Computed values

Calculations on the solute Si on the (0001) surface of Ru [P63/mmc] (unreconstructed, with the B step (close-packed, with a triangular microfacet), on the vicinal (01-19) surface with terraces 10.5 Å wide on average, between A and B steps in turn, one Si per 8.1 Å of step) with PBEsol (remark: not checked against measurements) yield an energy gain on moving from the preferred terrace site to the preferred step site (positive if more stable at the step) of 0.35 eV, a step energy change Δβ per unit length (Si moved from terrace to step) of -43 meV/Å, a log₁₀ of the step/terrace Boltzmann population ratio per site at 25 °C (lowest-energy site of each, dilute limit) of 5.9, a log₁₀ of the step/terrace Boltzmann population ratio per site at 200 °C (lowest-energy site of each, dilute limit) of 3.7 and a log₁₀ of the step/terrace Boltzmann population ratio per site at 400 °C (lowest-energy site of each, dilute limit) of 2.6.
Calculations on the solute Co on the (110) surface of Mo [Im-3m] (unreconstructed, with the step along [1-11], on the vicinal (5 4 -1) surface with terraces 11.5 Å wide, one Co per 8.1 Å of step) with RPBE on rescaled PBEsol geometries (remark: not checked against measurements; a single point with large forces left, so relaxing it would change the energy) yield an energy gain on moving from the preferred terrace site to the preferred step site (positive if more stable at the step) of 0.26 eV, a step energy change Δβ per unit length (Co moved from terrace to step) of -32 meV/Å, a log₁₀ of the step/terrace Boltzmann population ratio per site at 25 °C (lowest-energy site of each, dilute limit) of 4.5, a log₁₀ of the step/terrace Boltzmann population ratio per site at 200 °C (lowest-energy site of each, dilute limit) of 2.8 and a log₁₀ of the step/terrace Boltzmann population ratio per site at 400 °C (lowest-energy site of each, dilute limit) of 2.0.